Simulation summary

crystal	space group	case	theory	remark	result
orthorhombic GeSeTe	Pmm2	nanosheet, 1L	r2SCAN+D3(BJ)	doubtful	average DOS within approximately ±0.2 eV of the Fermi level 0.237 states/eV per atom
alpha-quartz SiO2	P3221	Na substituting for Si, 1 in 9	r2SCAN	-	total spin moment per cell 1 μ_B; largest on-site spin moment 0.404 μ_B